First-principles data

According to rev-vdW-DF2, an ordered monolayer of the phosphonic acid C10H6F17O3P (R-PO(OH)2 → RPO3* + H2, R = 1H,1H,2H,2H-perfluorodecyl) on bare (0001)-oriented cobalt surface (coverage 3.81 molecules nm⁻², 2 per surface cell) (remark: this kind of calculation missed its lab check; such changes were mostly too negative) has a change in work function on coating of 0.73 eV.
According to BEEF-vdW on rev-vdW-DF2 geometries, an ordered monolayer of the alcohol C4H10O (R-OH → RO* + H*, R = butyl, H* on a surface anion) on bare GaN(10-10) (4.06 molecules per nm², 2 per cell) (remark: this kind of calculation missed its lab check; such changes were mostly too negative) has a change in work function on coating (the step in the vacuum level, with no band bending) of -0.24 eV.
According to rev-vdW-DF2, an ordered monolayer of the carboxylic acid C7H6O2 (R-COOH → RCOO* + H*, R = phenyl, H* on a surface anion) on bare monoclinic ZrO2(001) (2.48 molecules per nm², 2 per cell) (remark: this kind of calculation missed its lab check; such changes were mostly too negative; the surface may rebuild to a lower form; includes a rearrangement of the surface) has a change in work function on coating (the step in the vacuum level, with no band bending) of -1.81 eV.
At the r²SCAN+rVV10 on rev-vdW-DF2 geometries level, an ordered monolayer of the thiol C11H24OS (R-SH → RS* + ½ H2, R = 11-hydroxyundecyl) on bare (111)-oriented iridium surface (coverage 3.93 molecules nm⁻², 1 per surface cell) (remark: this kind of calculation missed its lab check; such changes were mostly too negative) shows a change in work function on coating of -2.21 eV.
According to r²SCAN+rVV10 on rev-vdW-DF2 geometries, an ordered monolayer of the carboxylic acid C7H5F9O2 (R-COOH → RCOO* + ½ H2, R = 1H,1H,2H,2H-perfluorohexyl) on bare Al(111) (2.9 molecules per nm², 1 per cell) (remark: this kind of calculation missed its lab check; such changes were mostly too negative; a thicker slab binds a little more weakly) has a change in work function on coating of -0.65 eV.
At the r²SCAN+rVV10 on rev-vdW-DF2 geometries level, an ordered monolayer of the carboxylic acid C12H24O2 (R-COOH → RCOO* + ½ H2, R = undecyl) on bare (110)-oriented tantalum surface (coverage 5.21 molecules nm⁻², 2 per surface cell) (remark: this kind of calculation missed its lab check; such changes were mostly too negative; a carboxylate has bent over, and binds through its carbon too) shows a change in work function on coating of -1.43 eV.
According to rev-vdW-DF2, an ordered monolayer of the thiol C11H24OS (R-SH → RS* + ½ H2, R = 11-hydroxyundecyl) on bare (111)-oriented silver surface (coverage 5.56 molecules nm⁻², 2 per surface cell) (remark: this kind of calculation missed its lab check; without the metal adatoms that real thiolates bind; such changes were mostly too negative) has a change in work function on coating of 0.40 eV.
At the BEEF-vdW on rev-vdW-DF2 geometries level, an ordered monolayer of the sulfonic acid C4H10O3S (R-SO3H → RSO3* + H*, R = butyl, H* on a surface anion) on adsorbate-free wurtzite-structure ZnO(10-10) (coverage 3.98 molecules nm⁻², 2 per surface cell) (remark: this kind of calculation missed its lab check; such changes were mostly too negative) shows a change in work function on coating (the step in the vacuum level, with no band bending) of -0.52 eV.